DFT results

trigonal Zr$_2$TiN$_3$ [P$\bar{3}$m1], tantalum on the zirconium site ($\mathrm{Ta_{Zr}}$), sublattice concentration 1/8 by DFT-PBEsol → cell length a 3.133 Å, length of lattice vector c 7.656 Å, ⟨d⟩ from the doped site to its 6 NNs 2.201 Å, atomic volume change ΔΩ/Ω$_0$ -1.118 %
rhombohedral ordered In$_{0.8}$Al$_{0.2}$P$_{0.2}$As$_{0.8}$ [R3m], (11$\bar{2}$0) face, 6.4 Å thick layer by PET-MAD-S 1.6 (machine-learned potential) → surface formation energy 0.68 J m⁻²